Calculated properties

r2SCAN+rVV10 gives TlGeF3 in P1 a bulk modulus of 15 GPa. r2SCAN gives Mn2SiS4 olivine a density of 3.21 g/cm³, an energy above competing phases of -6 meV/atom and a cohesive energy of 4.24 eV/atom. Experimentally, Mn2SiS4 (phase not stated) has a density of 3.17 g/cm³ (orthorhombic, X-ray density). HSE06 predicts that terbium tin sulfide (Tb2SnS5) in Pbam (remark: 4f levels left out) has a calculated least direct gap of 0.98 eV and a calculated band gap with spin-orbit coupling of 0.92 eV. r2SCAN with the gap of HSE06, with independent particles predicts that BiMoAsO6 in C2 has a film's extinction coefficient k at 248 nm of 0.48 and a film's refractive index n at 248 nm of 2.75.